## O impurity at the Σ9 (114)[1-10] symmetric tilt grain boundary in face-centered cubic Cu, solute concentration at the boundary of 1 atom/1.08 nm²
r2SCAN results
remark: only its sign was checked against measurements
Rice-Wang change in the work of separation per solute atom (negative if embrittling) (solute at its most stable site on either fracture surface): -1.44 eV
change in the work of separation per area (solute at its most stable site on either fracture surface): -0.21 J/m²

## C at the coincidence interface of Ru(0001) with Si-terminated 3C-SiC(111), one solute atom per 0.76 nm², matched at 4:3 surface cells, rotated by 30°, SiC strained by 1.4% and 1.4%
PBEsol results
remark: the same calculation in r2SCAN missed its lab check; an idealized interface, with no sites tried inside the SiC
Rice-Wang change in the work of separation per solute atom (negative if embrittling) (solute on the Ru fracture surface): -0.98 eV

## substitutional P on Al sites at the RuAl(110)/TiN(111) interface (Ti-terminated TiN), one solute per 1.64 nm² of interface, lattice-matched at 13:21 surface cells with a 11.3° twist, mismatch strain of 1.7% and -1.2% taken up by TiN
PBEsol results
remark: the same calculation in r2SCAN missed its lab check; an idealized interface, with no sites tried inside the TiN; the conductor would break within itself first
Rice-Wang change in the work of separation per solute atom (negative if embrittling) (solute on the TiN fracture surface): 2.39 eV

## S substituting for Si at the metastable form of the coincidence interface of Si-terminated NiSi2(111) with N-terminated TiN(111), one solute per 0.88 nm² of interface, lattice-matched at 7:12 surface cells with a 10.9° twist, mismatch strain of -2.8% and -2.8% taken up by TiN
RPBE results
remark: the same calculation in r2SCAN missed its lab check; an idealized interface, with no sites tried inside the TiN; the clean interface may be only metastable; the conductor would break within itself first; the fracture surfaces are metastable
Rice-Wang change in the work of separation per solute atom (negative if embrittling) (solute on the NiSi2 fracture surface): -1.68 eV

## Sn at the [1-100](11-22) STGB in hcp Ru (tilt axis [1-100], boundary plane (11-22)), solute concentration at the boundary of 1 atom/0.95 nm²
RPBE results
remark: only its sign in r2SCAN was checked against measurements
Rice-Wang change in the work of separation per solute atom (negative if embrittling) (solute at its most stable site on either fracture surface): -2.16 eV

## S substituting for Al at the Σ5 (310)[001] symmetric tilt grain boundary in L1_2-Al3Sc, solute concentration at the boundary of 1 atom/1.06 nm²
PBEsol results
remark: not checked against measurements
Rice-Wang change in the work of separation per solute atom (negative if embrittling) (solute at its most stable site on either fracture surface): -0.90 eV

## substitutional Cu at the Ni site of the Σ5 (310)[001] symmetric tilt grain boundary in CsCl-type NiAl, solute concentration at the boundary of 1 atom/0.78 nm²
RPBE results
remark: not checked against measurements
Rice-Wang change in the work of separation per solute atom (negative if embrittling) (solute left where the cleavage finds it): -0.47 eV

## Cl substituting for Ni at the Σ5 (210)[001] symmetric tilt grain boundary in fluorite NiSi2, one solute atom per 1.30 nm²
RPBE results
remark: not checked against measurements; a lower, rearranged form isn't counted; the cut leaves faces that lie above the crystal's plain ones
Rice-Wang change in the work of separation per solute atom (negative if embrittling) (solute left where the cleavage finds it): -2.67 eV

## C in an interstitial site at the Al3Sc(111)–Ti(0001) coincidence boundary, 0.87 nm² of interface per solute atom, supercell with 1:4 surface cells, rotation angle 0°, in-plane strains in Ti of -1.6% and -1.6%
RPBE results
remark: the same calculation in r2SCAN missed its lab check; an idealized interface, with no sites tried inside the Ti; a lower, rearranged form isn't counted; the conductor would break within itself first
Rice-Wang change in the work of separation per solute atom (negative if embrittling) (solute on the Ti fracture surface): -0.02 eV

## As substituting for Si at the (113) twin boundary in C54 TiSi2, one solute atom per 0.72 nm², with a the shortest axis and c the longest
r2SCAN results
remark: not checked against measurements; the fracture surfaces are metastable
Rice-Wang change in the work of separation per solute atom (negative if embrittling) (solute left where the cleavage finds it): -1.01 eV
change in the work of separation per area (solute left where the cleavage finds it): -0.23 J/m²
free-surface segregation energy from a substitutional site in bulk TiSi2 (negative if bound) (solute left where the cleavage finds it): -1.21 eV

## F at the Cu(111)/TiN(111) coincidence interface with N-terminated TiN, one solute per 0.66 nm² of interface, lattice-matched at 4:3 surface cells with a 30° twist, mismatch strain of -2.4% and -2.4% taken up by TiN
r2SCAN results
remark: this method missed its lab check; an idealized interface, with no sites tried inside the TiN
Rice-Wang change in the work of separation per solute atom (negative if embrittling) (solute on the TiN fracture surface): -2.65 eV
change in the work of separation per area (solute on the TiN fracture surface): -0.64 J/m²

## O at the Σ11 (332)[1-10] symmetric tilt grain boundary in bcc Mo, one solute atom per 0.93 nm²
PBEsol results
remark: only its sign in r2SCAN was checked against measurements
Rice-Wang change in the work of separation per solute atom (negative if embrittling) (solute at its most stable site on either fracture surface): -1.20 eV

## B at the coherent Rh(111)/Ru(0001) interface, 0.75 nm² of interface per solute atom, supercell with 1:1 surface cells, rotation angle 0°, in-plane strains in Ru of -0.6% and -0.6%
PBEsol results
remark: the same calculation in r2SCAN missed its lab check; an idealized interface, with no sites tried inside the Ru; the conductor would break within itself first
Rice-Wang change in the work of separation per solute atom (negative if embrittling) (solute on the Rh fracture surface): -0.26 eV

## IrAl (CsCl prototype), Σ3 (112)[1-10] symmetric tilt grain boundary, Si on Ir site, solute concentration at the boundary of 1 atom/0.88 nm²
RPBE results
remark: not checked against measurements
Rice-Wang change in the work of separation per solute atom (negative if embrittling) (solute at its most stable site on either fracture surface): -2.90 eV

## N at the coincidence interface of Ir(111) with N-terminated WC-type TaN(0001), one solute per 1.02 nm² of interface, lattice-matched at 16:13 surface cells with a 13.9° twist, mismatch strain of 2.7% and 2.7% taken up by TaN
PBEsol results
remark: the same calculation in r2SCAN missed its lab check; an idealized interface, with no sites tried inside the TaN; the fracture surfaces are metastable
Rice-Wang change in the work of separation per solute atom (negative if embrittling) (solute on the TaN fracture surface): -0.08 eV

## F at the coincidence interface of Rh(111) with Si-terminated 3C-SiC(111), one solute atom per 0.75 nm², matched at 4:3 surface cells, rotated by 30°, SiC strained by 0.7% and 0.7%
PBEsol results
remark: the same calculation in r2SCAN missed its lab check; an idealized interface, with no sites tried inside the SiC; the conductor would break within itself first; includes a transfer of charge that parted faces wouldn't have
Rice-Wang change in the work of separation per solute atom (negative if embrittling) (solute on the SiC fracture surface): -4.73 eV